Within optB88-vdW//r²SCAN+rVV10, bis(acetylacetonato)dioxomolybdenum adsorbed on a full inhibitor layer of aniline (bound by aniline → C6H6N* + ½ H2; 2.0 per nm²), less one molecule per cell, on bare W(110) (1.48 nm² cell) (remark: not checked against measurements) is found to have a molecular adsorption energy (negative if bound) of -5.29 eV.